Computed values

| formula | symmetry | functional | remark | result |
|---|---|---|---|---|
| tetragonal MoTi<sub>4</sub>HfSi<sub>4</sub> | P4/m, tetragonal | PET-OMat-S (machine-learned potential) | - | elastic stiffness c44 111.0 GPa; highest phonon frequency at q = 0 for the cell used in the calculation 450.7 cm-1; Hf<sub>5</sub>MoSi<sub>4</sub>–Ti<sub>5</sub>MoSi<sub>4</sub> mixing energy (P4/m endmembers as reference) 34.13 meV atom⁻¹; Poisson's ratio (Hill) 0.226; polycrystalline longitudinal sound velocity 6.848 km/s; transverse acoustic velocity v<sub>T</sub> in polycrystalline form 4.075 km/s |
| tetragonal Au<sub>8</sub>Rh | I4/mmm, tetragonal | PET-OMat-S (machine-learned potential) | - | elastic stiffness c44 28.29 GPa; Poisson's ratio (Hill) 0.443; polycrystalline longitudinal sound velocity 3.082 km/s; transverse acoustic velocity v<sub>T</sub> in polycrystalline form 0.988 km/s; elastic-constant Debye temperature T<sub>D</sub> 129.1 K |
| RhZn2Al6 | P-62m | MACE-MPA-0 (machine-learned potential) | - | elastic stiffness c44 27.52 GPa; Poisson's ratio (Hill) 0.344; polycrystalline longitudinal sound velocity 5.195 km/s; transverse acoustic velocity v<sub>T</sub> in polycrystalline form 2.530 km/s; elastic-constant Debye temperature T<sub>D</sub> 339.2 K |
| trigonal CrLiCs<sub>2</sub>Br<sub>6</sub> | P-3m1, trigonal | DFT-PBEsol | - | elastic stiffness c44 2.87 GPa; maximum local spin moment 2.740 μB; Poisson's ratio (Hill) 0.284; polycrystalline longitudinal sound velocity 2.192 km/s; transverse acoustic velocity v<sub>T</sub> in polycrystalline form 1.204 km/s; elastic-constant Debye temperature T<sub>D</sub> 127.9 K |
| tetragonal ordered Zr<sub>0.5</sub>Hf<sub>0.5</sub>O<sub>2</sub> | I4<sub>1</sub>/a, tetragonal | DFT-PBEsol | - | elastic stiffness c44 31.57 GPa; Poisson's ratio (Hill) 0.330 |
| Pd4SiP | I41/amd | PET-MAD-S 1.6 (machine-learned potential) | - | elastic stiffness c44 51.06 GPa; Poisson's ratio (Hill) 0.358; polycrystalline longitudinal sound velocity 4.744 km/s; transverse acoustic velocity v<sub>T</sub> in polycrystalline form 2.231 km/s; elastic-constant Debye temperature T<sub>D</sub> 301.3 K |
| YInSnBr6 | P312 | PET-OMAD-S (machine-learned potential) | - | elastic stiffness c44 5.59 GPa; Poisson's ratio (Hill) 0.372; polycrystalline longitudinal sound velocity 2.229 km/s; transverse acoustic velocity v<sub>T</sub> in polycrystalline form 1.006 km/s; elastic-constant Debye temperature T<sub>D</sub> 102.2 K |
| tetragonal Fe<sub>8</sub>Ir | I4/mmm, tetragonal | PET-OMat-S (machine-learned potential) | - | elastic stiffness c44 159.4 GPa; highest phonon frequency at q = 0 for the cell used in the calculation 242.7 cm-1; Poisson's ratio (Hill) -0.080; polycrystalline longitudinal sound velocity 4.079 km/s; transverse acoustic velocity v<sub>T</sub> in polycrystalline form 2.989 km/s; elastic-constant Debye temperature T<sub>D</sub> 429.2 K |
| LaYO3 | R-3 | DFT-r2SCAN | - | elastic stiffness c44 48.22 GPa; Poisson's ratio (Hill) 0.328; polycrystalline longitudinal sound velocity 5.782 km/s; transverse acoustic velocity v<sub>T</sub> in polycrystalline form 2.928 km/s; elastic-constant Debye temperature T<sub>D</sub> 387.4 K |
| Mg6TiO8 | Fm-3m | DFT-PBEsol | - | elastic stiffness c44 118.6 GPa; Poisson's ratio (Hill) 0.208 |
| FrMnBr3 | P63/mmc | DFT-PBEsol | not the ground state | elastic stiffness c44 3.70 GPa; maximum local spin moment 4.460 μB; Poisson's ratio (Hill) 0.298; polycrystalline longitudinal sound velocity 2.123 km/s; transverse acoustic velocity v<sub>T</sub> in polycrystalline form 1.139 km/s; elastic-constant Debye temperature T<sub>D</sub> 118.9 K |
| Pd2Si | P-62m | DFT-r2SCAN | - | elastic stiffness c44 104.1 GPa |
| tetragonal Mo<sub>2</sub>Ti<sub>3</sub>Ta | P4/mmm, tetragonal | MACE-MPA-0 (machine-learned potential) | - | elastic stiffness c44 20.41 GPa; Poisson's ratio (Hill) 0.380; polycrystalline longitudinal sound velocity 4.563 km/s; transverse acoustic velocity v<sub>T</sub> in polycrystalline form 2.007 km/s; elastic-constant Debye temperature T<sub>D</sub> 263.4 K |
| rhombohedral Zn<sub>2</sub>Cu<sub>7</sub>Sc<sub>3</sub> | R-3m, rhombohedral | MACE-MPA-0 (machine-learned potential) | - | elastic stiffness c44 34.90 GPa; Poisson's ratio (Hill) 0.331 |
| rhombohedral ordered In<sub>0.8</sub>Al<sub>0.2</sub>As<sub>0.6</sub>Sb<sub>0.4</sub> | R3m, rhombohedral | PET-OMat-S (machine-learned potential) | - | elastic stiffness c44 19.56 GPa; Poisson's ratio (Hill) 0.291; empirically predicted hardness H<sub>V</sub> 3.269 GPa; polycrystalline longitudinal sound velocity 3.797 km/s; transverse acoustic velocity v<sub>T</sub> in polycrystalline form 2.060 km/s; elastic-constant Debye temperature T<sub>D</sub> 217.7 K |
| trigonal Ga<sub>4</sub>In<sub>2</sub>As<sub>3</sub>Sb<sub>3</sub> | P31m, trigonal | PET-OMat-S+D3(BJ) (machine-learned potential) | - | elastic stiffness c44 21.56 GPa; Poisson's ratio (Hill) 0.278; empirically predicted hardness H<sub>V</sub> 4.095 GPa; polycrystalline longitudinal sound velocity 4.010 km/s; transverse acoustic velocity v<sub>T</sub> in polycrystalline form 2.223 km/s; elastic-constant Debye temperature T<sub>D</sub> 243.6 K |
| tetragonal Co<sub>2</sub>FeMn | I-4m2, tetragonal | MEAM (force field) | - | elastic stiffness c44 91.59 GPa; Poisson's ratio (Hill) 0.347 |
| hexagonal Cu<sub>3</sub>YMg<sub>3</sub> | P6<sub>3</sub>/m, hexagonal | PET-MAD-S 1.6 (machine-learned potential) | - | elastic stiffness c44 35.99 GPa; Poisson's ratio (Hill) 0.325; polycrystalline longitudinal sound velocity 4.172 km/s; transverse acoustic velocity v<sub>T</sub> in polycrystalline form 2.124 km/s; elastic-constant Debye temperature T<sub>D</sub> 267.4 K |
| trigonal ordered Mg<sub>0.125</sub>Zn<sub>0.875</sub>S<sub>0.5</sub>Se<sub>0.5</sub> | P3m1, trigonal | PET-OMat-S (machine-learned potential) | - | elastic stiffness c44 22.31 GPa; Poisson's ratio (Hill) 0.305 |
| tetragonal Ni<sub>2</sub>TaMg | P4/mmm, tetragonal | PET-OMat-S (machine-learned potential) | - | elastic stiffness c44 49.40 GPa; Poisson's ratio (Hill) 0.305; polycrystalline longitudinal sound velocity 4.264 km/s; transverse acoustic velocity v<sub>T</sub> in polycrystalline form 2.259 km/s; elastic-constant Debye temperature T<sub>D</sub> 304.8 K |
| rhombohedral Cu<sub>3</sub>Pt<sub>2</sub>Co<sub>2</sub> | R3m, rhombohedral | EAM (force field) | - | elastic stiffness c44 44.81 GPa; Poisson's ratio (Hill) 0.362 |
| rhombohedral ordered In<sub>0.4</sub>Ga<sub>0.6</sub>As<sub>0.2</sub>Sb<sub>0.8</sub> | R3m, rhombohedral | DFT-PBEsol | - | elastic stiffness c44 23.67 GPa; Poisson's ratio (Hill) 0.276; empirically predicted hardness H<sub>V</sub> 3.958 GPa; polycrystalline longitudinal sound velocity 3.888 km/s; transverse acoustic velocity v<sub>T</sub> in polycrystalline form 2.163 km/s; elastic-constant Debye temperature T<sub>D</sub> 231.7 K |
| trigonal In<sub>6</sub>Cu<sub>3</sub>Co | P3m1, trigonal | MACE-MPA-0 (machine-learned potential) | - | elastic stiffness c44 24.40 GPa; Poisson's ratio (Hill) 0.372; polycrystalline longitudinal sound velocity 3.551 km/s; transverse acoustic velocity v<sub>T</sub> in polycrystalline form 1.605 km/s; elastic-constant Debye temperature T<sub>D</sub> 200.7 K |
| tetragonal NbTiSc<sub>2</sub>Ge<sub>2</sub> | P-4m2, tetragonal | PET-OMAD-S (machine-learned potential) | - | elastic stiffness c44 54.18 GPa; Poisson's ratio (Hill) 0.311 |